First-principles data

Within rev-vdW-DF2, the band of the O-H stretch of weakly hydrogen-bonded OH bonded to Si (the lower in wavenumber of 2 such; 2 modes per cell) at the reacting site before the step O-HfCl3* + Me2NNH2 → O-HfCl2(NHNMe2)* + HCl (earlier: HfCl4 binds at O-H and loses Cl as HCl) on OH-terminated α-cristobalite SiO2(101) with 4.9 single Si-OH groups per nm² (cell area 1.6 nm²) (remark: such values missed their lab check in r2SCAN+rVV10) is found to have an intensity-weighted band center in the harmonic approximation of 3564 1/cm.